Calculated properties

We ran TASK on r2SCAN geometries on InAs (F-43m) with Hg on 1.56% of the In sites (2.8×10²⁰ cm⁻³) (periodic array of neutral dopants, at the undoped r2SCAN+rVV10 lattice, no spin-orbit coupling) (remark: not checked against measurements) and found that its doping shift ΔE_v of the lowest-energy component of the split VB edge is -0.366 eV, its spectral weight of the lowest VBM-derived level is 7 %, its dopant-induced energy shift of the second-lowest-lying state split from the valence-band edge is 0.074 eV and its SW of the 2nd-lowest VBM sublevel is 92 %.

When an O atom (bonded to 3 Ga and 1 Zn; 3.27 Å from the defect) at an O vacancy with one H 2.0 Å away (charge -1; as H on metal; the missing O was bonded to 2 Ga and 2 Zn; the metals nearest to the vacant site are Ga at 1.5 Å, Zn at 1.6 Å, Ga at 2.0 Å, Zn at 2.7 Å and Zn at 2.8 Å) in amorphous Ga-Zn oxide (Ga:Zn = 2:1) is calculated with HSE06 on r2SCAN geometries (remark: such values missed their lab check; a learned potential made the glass; metals trap two of the electrons), the ¹⁷O C_Q is -1.67 MHz.

We ran DFT-r2SCAN on an O atom (bonded to 3 In and 1 Zn; 3.26 Å from the defect) at an O vacancy (charge +2; the missing O was bonded to 2 In, 1 Ga and 1 Zn; nearest metals Zn at 2.0 Å, Ga at 2.5 Å, In at 2.6 Å, In at 2.7 Å and Ga at 2.8 Å) in a-In–Ga–Zn–O with cation ratio In:Ga:Zn = 2:1:2 (remark: not checked against measurements; a learned potential made the glass; without the cell's charged background, about 0.2 eV higher per unit of positive charge; with the core hole its sign may differ) and found that its initial-state contribution to the O 1s binding energy shift from the average over O atoms in the defect-free film is 0.72 eV and its ΔE_B(O 1s, initial state) with respect to the same site in the defect-free cell is 0.25 eV.

We ran rev-vdW-DF2 on *CH3OH → *CH2OH + *H on CH2CHCH2*-precovered Mo(321), 2.7 CH2CHCH2* nm⁻² (1.11 nm² cell) (remark: the layer rearranges into a higher form than its reference, and a lower one may exist) and found that its d_TS(C-H), breaking bond is 1.45 Å, its magnitude of the imaginary frequency at the transition state in the rigid-slab approximation is 997 cm-1, its net Bader charge of the adsorbate at the transition state is -0.38 e and its zero-point energy correction to the forward activation energy is -0.16 eV.

When an ordered monolayer of the aminosilane C10H12F5NSi (O-H* + R-SiMe2(NMe2) → O-SiMe2R* + HNMe2, R = pentafluorophenyl) on 4H-SiC(0001) with one OH on every top-layer Si atom (3.05 molecules per nm², 2 per cell) is calculated with BEEF-vdW on rev-vdW-DF2 geometries (remark: not checked against measurements; on the hexagonally stacked one of this polytype's two terraces), the energy change per molecule on reaction of the gas with the uncoated surface (negative if energy is released) is 0.88 eV.

We ran r2SCAN ΔSCF on r2SCAN+rVV10 geometries on a C atom (bonded to 3 H and Al; one of 2 alike) of intact adsorbed AlMe2Cl on β-Si3N4 (0001) covered by 6.0 F and 6.0 NH per square nanometre (coverage 0.67 per nm²) (remark: not checked against measurements) and found that its C 1s photoelectron binding-energy shift ΔE_b, taking C bonded to 3 H and Al in gaseous AlCl(CH3)2 as zero is -1.42 eV, its ΔE_IS(C 1s) vs. C bonded to 3 H and Al in gaseous AlMe2Cl is -0.62 eV and its final-state relaxation contribution to the C 1s BE shift with respect to the C atom bonded to 3 H and Al in the gas-phase dimethylaluminum chloride molecule is -0.80 eV.

We ran DFT-r2SCAN on decohesion between adjacent (100) planes in hafnium oxide HfO2 (space group P4_2/nmc) (tetragonal structure, cut between atomic planes 1.79 Å apart, with Hf and O outermost on both sides) (remark: on a k-mesh that may miss the band edges) and found that its calculated band-gap energy at an unrelaxed cleavage opening of 0.15 Å is 5.05 eV, its calculated band-gap energy at an unrelaxed cleavage opening of 0.3 Å is 4.81 eV, its calculated band-gap energy at an unrelaxed cleavage opening of 0.45 Å is 4.58 eV, its calculated band-gap energy at an unrelaxed cleavage opening of 0.6 Å is 4.38 eV, its calculated band-gap energy at an unrelaxed cleavage opening of 0.8 Å is 4.16 eV and its calculated band-gap energy at an unrelaxed cleavage opening of 1.05 Å is 3.96 eV.

When Sb migration by the interstitial mechanism in HfC (space group Fm-3m) is calculated with DFT-r2SCAN, the net Bader charge of the Sb atom in the transition state is 0.65 e, the magnetic moment of Sb at the transition state is 0 Bohr magnetons, the defect relaxation volume in the saddle-point configuration is 32.2 Å^3, the minimum Sb-C distance at the transition state is 1.99 Å and the minimum Sb-Hf distance at the transition state is 2.37 Å.

We ran ωB97M-V/SMD//B3LYP-D4 on the wet-etch step in which HF in water breaks the Mo-O bond of the MoO3 cluster model MoO2(OH)-OMoO2OH (2 further explicit waters, etchant at 1 mol/L, a path on which the metal first binds the new group) (remark: this method missed its lab check; the change with temperature is unreliable; the metal has fewer neighbors than in many solids, so may react far more easily than its film; the metal may hold too few waters; ωB97M-V's barriers on metals are below measured ones; forms with a further bridge, which can be much lower, were left out) and found that its Δ‡G at 80 °C (greatest increase from the reactants or any preceding local minimum) is 46.3 kJ mol⁻¹ and its decadic logarithm of the Eyring–Polanyi rate per bond in s⁻¹ at 80 °C with etchant at 1 mol dm⁻³ is 6.0.

When Cr on Si's site in Si2N2O (space group Cmc21) (charge +1, spin 1/2, about C1 symmetry, nucleus: Si with 1 O at 1.61 Å and 3 N at 1.71 to 1.76 Å, 2.97 Å from the atom with the most spin) is calculated with PBEsol on HSE06 geometries (remark: the isotropic part lacks core polarization), the isotropic hyperfine interaction with the ²⁹Si nucleus is -15.8 MHz and the ²⁹Si dipolar hyperfine coupling T (A∥ = a_iso + 2T) is -1.45 MHz.

When a Zn atom (bonded to 4 O; 3.83 Å from the defect) at interstitial H (charge +1; as a hydroxyl; nearest metals Zn at 2.3 Å, Zn at 2.3 Å, Zn at 2.6 Å, Zn at 2.6 Å and Zn at 2.7 Å) in a-In-Zn-O (cation ratio In:Zn = 1:5) is calculated with DFT-r2SCAN (remark: such values missed their lab check; a learned potential made the glass), the nuclear quadrupole coupling constant C_Q of ⁶⁷Zn is 6.0 MHz and the EFG asymmetry parameter η is 0.58.

When an H atom (neighbours In at 1.83 Å (which has 5 O); nearest O at 2.69 and 2.75 Å) at an O vacancy holding one H (charge 0; as H on metal; the missing O was bonded to 1 In, 1 Ga and 1 Zn; nearest metals Zn at 2.3 Å, Ga at 2.4 Å, In at 2.6 Å, Ga at 2.9 Å and Zn at 3.1 Å) in a-In–Ga–Zn–O with cation ratio In:Ga:Zn = 1:4:1 is calculated with HSE06 on r2SCAN geometries (remark: not checked against measurements; a learned potential made the glass; this form is never the stable one in HSE06), the ¹H isotropic hyperfine parameter a is 10 MHz, the smallest-magnitude eigenvalue of the ¹H hyperfine matrix is 8.4 MHz, the principal hyperfine parameter A_ii of ¹H (second largest in magnitude) is 8.6 MHz and the principal ¹H hyperfine coupling constant of greatest magnitude is 12.9 MHz.

We ran optB88-vdW//rev-vdW-DF2 on the reaction Ni(iPr-dad)2(g) + 1/2 Si2Cl6(g) + 7/2 H2(g) → NiSi(s) + 4 CH3CCH(g) + 2 C2H4(g) + 3 HCl(g) + 4 NH3(g) (iPr-dad: 1,4-diisopropyl-1,4-diazabutadiene) (remark: this method missed its lab check, putting depositions too far uphill) and found that its reaction energy from total electronic energies is 9.72 eV, its reaction free energy at 200 °C with each gas at 1 bar is 2.54 eV, its reaction free energy at 300 °C with each gas at 1 bar is 1.12 eV and its reaction free energy at 400 °C with each gas at 1 bar is -0.29 eV.

When Er on Hf's site in HfSiO4 (space group I41/amd) is calculated with r2SCAN with HSE06 band edges + a polaron self-interaction correction (remark: this method missed its lab check on levels), the zero-phonon line for electron capture in charge state 0 is 6.36 eV, the relaxation energy for electron capture in charge state 0 is 1.08 eV, the mean phonon energy of the q → q − 1 electron-capture transition with q = 0 is 74 meV, the HR factor S, lower limit (e⁻ capture, charge state 0) is 14.6, the classical NMP barrier (e⁻ capture, initial charge state 0) is 6.50 eV and the luminescence band width at 300 K for capture of an electron by the defect with charge 0 is 0.70 eV.

When the reaction Hf(NH3)I2* → Hf(NH2)(HI)I* on Hf/N-terminated HfN(100) is calculated with rev-vdW-DF2 (remark: this method missed its lab check; only an estimate, as no saddle converged), the activation energy from the adsorbed reactant is 1.54 eV.

When the ligand transfer F* + Sn(acac)2 → acac* + SnF(acac), which hands acac to a top Sn atom (originally bonded to 6 F) on SnF4 (001) surface (1.65 nm² cell) is calculated with rev-vdW-DF2//r2SCAN+rVV10 (remark: r2SCAN+rVV10 missed its lab check on barriers; a higher saddle may lie on the way; the saddle covers only a later part of the step; the saddle covers only part of the step), the activation energy of the reverse reaction, measured from the adsorbed products is 0.07 eV.

When one N atom on free-standing graphene with a divacancy rebuilt as three pentagons and three heptagons is calculated with r2SCAN+rVV10 (remark: bonds of the sheet break open; only between two bound sites, not for getting free; leaving the opening costs more), the zero-point correction to the barrier for crossing the sheet from where the species lands is -0.01 eV.

When the reaction Sn-O-H* + Zr(NMe2)4 → Sn-O-Zr(NMe2)3* + HNMe2 (next cycle's ligand exchange; following O-H* + SnCl4 → O-SnCl3* + HCl and then O-SnCl3* + H2O → O-SnCl2(OH)* + HCl and then O-SnCl2(OH)* + H2O → O-SnCl(OH)2* + HCl and then O-SnCl(OH)2* + H2O → O-Sn(OH)3* + HCl; the grafted Sn is bonded to one O and one OH of the surface) on α-cristobalite SiO2(101) with 4.9 single silanols per nm² (1.63 nm² cell) is calculated with r2SCAN+rVV10 (remark: this method missed its lab check on barriers; no saddle was found; the barrier from the intact adsorbed state is unknown; the starting surface has a lower form), the barrier height relative to the starting point of the path is 0.00 eV and the overall ΔE‡ including the desorption step (greatest rise from any state to any that follows it) is 1.24 eV.

When an O atom (in C4O4W; bonded to C, and to Co of the surface) of the adsorbed product of the step W(CO)5* → W(CO)4* + CO* (earlier: W(CO)6 dissociates at its bond to CO) on clean (0001) surface of cobalt (coverage 1.19 per nm²) is calculated with r2SCAN on r2SCAN+rVV10 geometries (remark: the product may have lower forms), the ground-state q_Bader(O) is -1.15 e, the net Bader charge of the core-ionized oxygen atom, core-hole charge included is -0.77 e and the Bader electron gain ΔN of the adsorbate in response to core ionization (overestimates the transferred charge) is 0.91.

We ran detailed balance with unit sticking on RPBE//rev-vdW-DF2 on cyclo[CH(SiI3)CHCHCHCH] adsorbed on Mo/Si-terminated tetragonal MoSi2(110) (remark: the same calculation in rev-vdW-DF2 missed its lab check on binding energies; some starts fell apart, so it may be short-lived) and found that its log10 of the rate constant for desorption in s⁻¹ at 200 °C is 6.6, its log10 of the rate constant for desorption in s⁻¹ at 300 °C is 8.6 and its log10 of the rate constant for desorption in s⁻¹ at 400 °C is 10.0.

When Al-site Y neighboring interstitial H (Y_Al–H_i) in aluminum nitride AlN (charge 0, spin 1/2, about Cs symmetry, nucleus: Al with 4 N at 1.87 to 1.89 Å, 4.08 Å from the atom with the most spin) is calculated with PBEsol on HSE06 geometries (remark: this charge is never the stable one), the e²qQ/h of ²⁷Al is -1.80 MHz and the Voronoi spin population of the atom is 0.007 electrons.

When Pd diffusion by exchange with a vacancy in niobium nitride Nb4N3 (space group I4/mmm) (on Nb's site, paired with a vacancy of Nb, rich limits set by the pure elements or spontaneous vacancies, ignoring other compounds) is calculated with DFT-r2SCAN (remark: this method missed its lab check; diffusion in real samples may be far faster), the Nb-rich activation energy for diffusion via equilibrium vacancies is 4.88 eV and the N-rich activation energy for diffusion via equilibrium vacancies is 3.25 eV.

When gaseous HfO2 (name: hafnium dioxide) is calculated with binary-encounter-Bethe (BEB) theory on G0W0 levels//ωB97X-D3(BJ) (remark: not checked against measurements), the total EI cross section (10 eV) is 0.0922 Å², the total EI cross section (12 eV) is 0.891 Å², the total EI cross section (15 eV) is 2.41 Å², the total EI cross section (20 eV) is 4.41 Å², the total EI cross section (30 eV) is 6.78 Å² and the total EI cross section (50 eV) is 8.75 Å².

We ran HSE06 ΔSCF on r2SCAN geometries on an O atom (neighbours In at 2.23 Å (which has 6 O), In at 2.23 Å (6 O), In at 2.23 Å (6 O)) in a-In–Ga–Zn–O with cation ratio In:Ga:Zn = 4:1:1 (defect-free, quenched sample 7) (remark: not checked against measurements; a learned potential made the glass) and found that its E_B(O 1s) − ⟨E_B(O 1s, defect-free film)⟩ is -0.84 eV.

We ran ωB97X-D3(BJ) on the gas-phase protolysis RuCp2 + PH3 → Ru(PH2)Cp + CpH and found that its entropy of reaction at 298 K and 1 bar is 59.1 J/(mol K) and its ZPE contribution to the enthalpy of reaction is -1.6 kJ mol⁻¹.

When an O vacancy with one H 3.1 Å away (charge 0; as H on metal; the missing O was bonded to 2 In and 2 Ga; the metals nearest to the vacant site are Zn at 2.2 Å, In at 2.2 Å, In at 2.3 Å, In at 2.5 Å and Ga at 3.6 Å) in a-In–Ga–Zn–O with cation ratio In:Ga:Zn = 3:2:1 is calculated with LAK on r2SCAN geometries (remark: not checked against measurements; a learned potential made the glass; it may ionize in a larger cell; this form is never the stable one in HSE06), the rms EPR linewidth ΔB_rms (whole pattern, In, Ga and H hyperfine structure) is 353.7 mT, the standard deviation σ of the entire In, Ga and H hyperfine pattern in ESR after removing the nucleus with the largest contribution is 46.0 mT and the effective fraction of the ~170-atom cell over which the spin is delocalised (participation ratio) is 0.058.

When SiH3(NMe2) adsorbed on GaAs(100)-(2×2), ending in As-S pairs (coverage 0.78 per nm², intact) is calculated with r2SCAN+rVV10, the surface deformation energy is 0.05 eV, the adsorbate deformation energy is 0.03 eV, the interaction energy between the distorted adsorbate and distorted surface is -0.62 eV and the E_c^nl contribution to E_ads is -0.35 eV.

When a near-interface Si vacancy with added H at Si3N4 on Si(001) (1.2 Å into the Si from interface 1) is calculated with HISS (remark: one site in one model; a metastable level in HSE06; the passivant doesn't stay bonded at the defect; includes a wider rearrangement of the stack; its rebonding leaves an atom further out short of a bond; its depth differs with its charge; the same calculation in HSE06 missed its lab check), the (+1/0) charge transition level above the Si VBM is 0.37 eV.

We ran DFT-HSE06 on Zn-site Ir (IrZn) in zinc oxide ZnO (charge +2, spin 1/2, about Cs symmetry, nucleus: O with 1 Ir at 1.94 Å and 3 Zn at 2.01 to 2.10 Å, 1.94 Å from the atom with the most spin, mean of 2 alike) (remark: sensitive to the k-mesh) and found that its isotropic ¹⁷O HFCC is -27.1 MHz, its A_dip(¹⁷O) (A∥ = A_iso + 2A_dip) is -20.1 MHz, its ¹⁷O nuclear quadrupole coupling e²Qq/h is -6.55 MHz, its EFG asymmetry parameter η is 0.65, its Voronoi spin population of the atom is 0.108 electrons and its N_s↑ − N_s↓ in the atom's PAW sphere is 0.004 electrons.

When an ordered monolayer of the alcohol C10H5F17O (R-OH → RO* + ½ H2, R = 1H,1H,2H,2H-perfluorodecyl) on (111) face of bare platinum (2.5 molecules per nm², 1 per cell) is calculated with rev-vdW-DF2 (remark: not checked against measurements), the energy change per molecule on reaction of the gas with the uncoated surface (negative if energy is released) is -0.21 eV, the energy change per unit area on reaction of the gas with the uncoated surface (negative if energy is released) is -0.5 eV/nm² and the φ (uncoated substrate) is 5.99 eV.

When the reaction Ta((CH3)3CN)(N(CH3)2)2(NH2)* → Ta((CH3)3CN)(HN(CH3)2)(N(CH3)2)(NH)* on N-terminated ε-TaN(10-11) is calculated with harmonic transition-state theory on rev-vdW-DF2 (remark: this method missed its lab check on barriers; the barrier may be far too high, as the path may not begin at the reactant's lowest pose), the log10 k_fwd (s⁻¹) at 200 °C is 1.7, the log10 k_fwd (s⁻¹) at 300 °C is 3.7 and the log10 k_fwd (s⁻¹) at 400 °C is 5.1.

When a Zn atom (neighbours O at 1.88, 1.93, 2.01 and 2.25 Å; nearest metal Ga at 2.84 Å; 2.48 Å from the defect) at interstitial H (charge +1; as a hydroxyl; nearest metals Ga at 2.3 Å, Zn at 2.4 Å, Zn at 2.5 Å, Ga at 2.7 Å and Ga at 2.8 Å) in a-Ga-Zn-O (cation ratio Ga:Zn = 1:1) is calculated with DFT-r2SCAN (remark: such values missed their lab check; a learned potential made the glass), the nuclear quadrupole coupling constant C_Q of ⁶⁷Zn is -37.2 MHz and the EFG asymmetry parameter η is 0.71.